With LAK on r2SCAN geometries, we obtain for a Zn atom (bonded to 4 O; 2.84 Å from the defect) at interstitial H (charge +1; as a hydroxyl; nearest metals Zn at 2.6 Å, Ga at 2.7 Å, In at 2.7 Å, Zn at 2.7 Å and Zn at 2.8 Å) in amorphous InGaZnO4 generated with a cooling rate of 270 K/ps (remark: such values missed their lab check; a learned potential made the glass) a quadrupole coupling C_Q of ⁶⁷Zn of 22.0 MHz.
Calculations on F_i migration in iridium oxide (IrO2) (space group P42/mnm, tetragonal) (at the highest saddle for diffusion in three dimensions, F next to 2 Ir and 4 O, host O displaced off the lattice sites) with r2SCAN yield a Bader charge of F of -0.58 e and a Bader volume of F of 8.8 Å³.
With r2SCAN-D4//ωB97X-D3(BJ), we obtain for the gas-phase dissociative ionization e⁻ + MgCp(SH) → MgCp + SH⁺ + 2 e⁻ (remark: not checked against measurements) a thermochemical threshold energy at 0 K of 13.91 eV.
With harmonic transition-state theory on rev-vdW-DF2, we obtain for the dissociation of Mo(HCl)NCl4* into MoNCl4* and HCl* on Mo/N-terminated β-Mo2N(001) (remark: this method missed its lab check on barriers; only an estimate, as no saddle converged) a log10 of the forward rate constant in s⁻¹ (200 °C) of 10.6, a log10 of the forward rate constant in s⁻¹ (300 °C) of 11.0, a log10 of the forward rate constant in s⁻¹ (400 °C) of 11.3 and a log10 of the backward rate constant in s⁻¹ (300 °C, per site at unit coverages) of 7.7.